First-principles data

SevenNet-l3i5 (machine-learned potential) gives KZrSbO5 in C2/c a Hill-averaged shear modulus GH of 28.08 GPa, a Hill-averaged Young's modulus of 74.03 GPa, a νH of 0.318, a longitudinal wave speed cL in a polycrystal of 5.019 km/s, a transverse wave speed cT in a polycrystalline solid of 2.592 km/s and a Debye temperature ΘD from the average sound velocity of 339.4 K.

r2SCAN+SOC gives Ti3MoIn2 in P4/mmm a D(E) averaged from about 0.2 eV below to about 0.2 eV above EF of 0.571 states/eV per atom.

GGA-PBEsol predicts that ordered Mg0.5Zn0.5Te0.25S0.75 in Cm has an average volume per atom of 23.0 Å³/atom.

r2SCAN meta-GGA gives Ca3SnF2 in Cmcm an average volume per atom of 22.9 Å³/atom.

PET-OMat-S (machine-learned potential) gives ordered W0.5Mo0.5N in Amm2 an average volume per atom of 10.3 Å³/atom.

r2SCAN meta-GGA predicts that Ga2AlNAs2 in Cm (remark: without LO-TO splitting) has a highest optical phonon frequency at Γ of 675 cm⁻¹.

r2SCAN meta-GGA gives Ba4Ca2HfO8 in I4/mmm (remark: doubtful: the cell and its end members may not have kept one structure) an E_mix (ref. Ba6HfO8 and Ca6HfO8, both Fm-3m) of 122.2 meV atom⁻¹.

HSE06+D3(BJ) gives HfPt3S6Se2 in P3m1 an average volume per atom of 18.8 Å³/atom.